First-principles data

Crystal; Space group; Theory; ρλ along the worst axis [×10⁻¹⁶ Ω m²]
orthorhombic CuAu₁₄In; No. 38; r2SCAN; 12.1